First-principles data

LAK on r²SCAN geometries run on amorphous InGaZnO4 (cooled at 3 K/ps), Ga atom (bonded to 4 O at 1.83 to 1.89 Å), defect-free, quenched sample 2 (remark: such values missed their lab check; a learned potential made the glass) finished: gallium-71 quadrupolar coupling C_Q = -6.1 MHz
harmonic transition-state theory on r²SCAN+rVV10//rev-vdW-DF2 run on HCOOH* dissociation to COOH* and H* on the PhEt-covered Mo(110) surface (1.7 PhEt/nm²), 1.75 nm² cell, PhEt: ethylbenzene (remark: the same calculation in rev-vdW-DF2 missed its lab check on clean surfaces' barriers; the barrier may be too high, as the path starts above the reactants' lowest state; the search may have missed a lower arrangement of the layer) finished: log10 kf(200 °C) in s⁻¹ = 10.0, log10 kf(300 °C) in s⁻¹ = 10.6, log10 kf(400 °C) in s⁻¹ = 11.0, log10 of the reverse rate constant in s⁻¹ at 300 °C, per site at unit coverages = 3.9
one-shot HSE06 on r²SCAN+rVV10 orbitals and geometries run on unsupported (011) nanosheet comprising 8 cationic layers of orthorhombic Pbcn-ZrO2, top and bottom surfaces each with 2 H2O added per 38 Å², Miller indices of the 5.0 × 5.6 × 5.2 Å cell (remark: not checked against measurements; the Pbcn crystal isn't quite a minimum; it may have no barrier to the lower form; only metastable) finished: excess energy over the bulk monoclinic (P21/c) polymorph and free H2O molecules at 0 K = 217.6 meV per cation
LC-ωPBE-D3(BJ)/SMD//B3LYP-D4 with no outer waters and a literature proton hydration energy run on dissociation of aqueous [Pt(OH)2(H2O)4]²⁺ into [Pt(OH)3(H2O)3]⁺ and H⁺ (remark: the same calculation in ωB97M-V/SMD missed its lab check; the method's mean absolute error on like measurements is 4.1 log units) finished: acidity constant pK_a at 25 °C = -6.2
HSE06-D3(BJ)//r²SCAN+rVV10 with a CCSD(T) cluster correction run on a-SiO2 surface with OH coverage of 4.1 nm⁻², etch step (*O)3SiF + ClF3(g) → (*O)2SiF2 + *OClF2 (ClF3 breaking the Si-O back bond), fourfold-coordinated Si, initially 1.59 Å from F and 1.60/1.61/1.63 Å from its O neighbors, 1.63 Å bond dissociates, 1.45 nm² simulation cell (remark: r2SCAN+rVV10 missed its lab check on barriers; a lower path may exist; one patch of a glass that a learned potential made; one site of one small amorphous model; the reference surface relaxed to a lower form; the surface is metastable, as it has a lower form) finished: energy barrier from the adsorbed reactants to the transition state = 1.02 eV, transition state energy ETS referenced to the free reactants = 0.44 eV, backward barrier = 1.68 eV, ΔE‡_overall (maximum of Ej − Ei with state j after state i) = 1.02 eV
r²SCAN+rVV10 run on fluorinated anatase TiO2 (101) slab with 10.3 F atoms per square nanometre, reaction Ti* + 4 F* + 2 SiCl4(g) → Ti vacancy + TiF2Cl2(g) + 2 SiFCl3(g) at a top Ti atom (originally bonded to 4 O and 2 F), cell area 1.16 nm² (remark: this method missed its lab check on which materials etch) finished: total reaction energy per atom removed = 2.96 eV
rev-vdW-DF2 run on the reaction Ti(CH3)2Cp2* → Ti(CH2)(CH3)Cp2* + H* on Al-terminated Al3Ti(110) (remark: this method puts whole depositions too far uphill) finished: reaction energy E_rxn, non-interacting separate adsorbates = -0.22 eV
HSE06 ΔSCF on r²SCAN+rVV10 geometries run on hydroxyl-covered monoclinic HfO2(-111) with OH densities of 2.3 nm⁻² (terminal) and 2.3 nm⁻² (bridging), Mo atom (in Cl4Mo; bonded to 4 Cl, and to 2 O of the surface) of the adsorbed product of the step O-H* + MoCl5 → O-MoCl4* + HCl, surface coverage 0.76 nm⁻² (remark: its lab check passed, but had no case like this; its calibration, in a metal, may not carry over; the product may have lower forms; about the mean of a spin-split line; functionals disagree widely; less sure for a transition metal in a compound) finished: Mo 3d5/2 core-electron binding energy (CEBE) from the adsorbate-free substrate's vacuum level on a scale anchored to one measured line = 237.45 eV
r²SCAN+rVV10 run on 180° domain wall on the (31-40) plane in wurtzite GaN, IDB* inversion domain boundary, kinks every 3½ unit cells, wall step by motion of these kinks (remark: not checked against measurements) finished: γDW = 381.1 mJ/m², barrier to domain-wall propagation by one step, whole wall moving together = 153.8 mJ/m², electric field at which the barrier to whole-wall motion vanishes at 0 K = 27 MV/cm, polarization difference across the domain wall = 268.4 μC/cm2
r²SCAN+rVV10 on rescaled rev-vdW-DF2 geometries run on substitutional In impurity at a lattice site 4.4 Å beneath the (111) surface of Ir (remark: the same calculation in rev-vdW-DF2 missed its lab check on pure metals) finished: substitutional incorporation energy (In source: gaseous InH3 minus 3/2 H2, Ir sink: crystalline Ir) = -1.44 eV
rev-vdW-DF2 run on NH adsorbed on the (111) facet of CoSi2 with Si as the terminating layer finished: d_min(N–Si), adsorbate N to surface Si = 1.89 Å, d_min(N–Co), adsorbate N to surface Co = 2.00 Å, adsorbate N–H bond length = 1.03 Å
DD-PBE0 on HSE06 geometries run on cubic diamond (carbon), defect pair of a C vacancy and substitutional B, charge 0, spin 1/2, about Cs symmetry, nucleus: C with 4 C at 1.53 to 1.55 Å, 2.43 Å from the atom with the most spin, mean of 2 alike (remark: may be spin-contaminated) finished: A_iso(¹³C) = 24.9 MHz, dipolar part of the ¹³C hyperfine interaction, (A∥ − A_iso)/2 = 4.09 MHz, integrated spin magnetization in the atom's Voronoi volume = 0.031 electrons